vacuum-separated HfO2 (100) slab containing 6 cation planes and constructed from the non-centrosymmetric orthorhombic structure (space group Pca2_1), polar axis ∥ c, double-sided HCl adsorption at 2 per 25 Å² per face / r2SCAN+rVV10 (remark: not checked against measurements; the bare film is only metastable; sensitive to the arrangement of H) / ionization energy shift with respect to the bare film (referenced to the bulk band edge, average of both faces): 0.77 eV
vacuum-separated Hf0.5Zr0.5O2 (101) slab containing 8 cation planes and constructed from the non-centrosymmetric orthorhombic structure (space group Pca2_1), polar axis ∥ c, Hf–Zr alternating planes, 1(+O²⁻ on +P face, −O²⁻ on −P face) per 37 Å² / r2SCAN+rVV10 (remark: not checked against measurements; the bare film is only metastable; it may have no barrier to the lower form; only metastable) / ionization energy shift with respect to the bare film (referenced to the bulk band edge, average of both faces): -0.34 eV